Simulation summary

Crystal, Space group, Case, Functional, Result
Ca2RhCu2, Immm, -, r2SCAN, shear modulus G 28 GPa; Young's modulus E 74 GPa
olivine-type magnesium thioaluminate, -, (010) surface plane, r2SCAN+rVV10, surface formation energy 0.9 J/m^2
Al2O3, Pbcn, -, r2SCAN, net magnetization 0.0 Bohr magnetons per atom
tetragonal Mg8 Nb1 Pd40 Sb7, "I4/mmm, No. 139", -, r2SCAN, incompressibility 141 GPa